DFT results

P1 Sc1 Sr1 (P4/nmm, #129), (100) facet, 4.2 Å film
functional: r²SCAN
E_vac − E_F: 3.1 eV

Al5 Ba1 Sc4 (P4/mmm, #123), (101) facet, 13.6 Å film
functional: rev-vdW-DF2
E_vac − E_F: 3.4 eV

YCuP (I41md), (110) surface, 6.9 Å film
functional: LDA
E_vac − E_F: 3.7 eV

BaSi (Pnma), (010) surface, 6.1 Å film
functional: MVS
E_vac − E_F: 2.6 eV

Cu2 Gd1 In1, thin (110)-oriented layer, about 9 Å thick, with Ti for the outermost Gd
functional: GGA-PBEsol
E_vac − E_F: 4.4 eV

Ag1 In1 Sn3 (C2/m, #12), (110) facet, 12.7 Å film
functional: LDA
E_vac − E_F: 4.4 eV

Nb11 W1 (Immm, #71), (001) facet, 9.8 Å film
functional: r²SCAN
E_vac − E_F: 3.6 eV

Ge1 Zr2, thin (101)-oriented layer, about 10 Å thick, with Al for the outermost Ge
functional: HSE
E_vac − E_F: 3.5 eV